{"formula": "α-cristobalite SiO2(101) with 4.9 single silanols per nm²", "case": "reaction O-Zr(NMe2)3* + O3 → O-Zr(NMe2)2(NMeCH2-OOOH)* (oxidant's insertion; following O-H* + Zr(NMe2)4 → O-Zr(NMe2)3* + HNMe2; the grafted Zr is bonded to one O and one OH of the surface), 1.63 nm² cell", "xc": "HSE06-D3(BJ)//r2SCAN+rVV10", "remark": "not checked against measurements; a higher saddle may lie on the way; a lower path may exist; a spin crossing wasn't calculated; an electron probably moves on adsorption; its electronic state is in doubt; one determinant describes ozone poorly; other bonds change too; the starting surface has a lower form; the surface has already gained unpaired spins", "activation barrier from the adsorbed state [eV]": 1.11}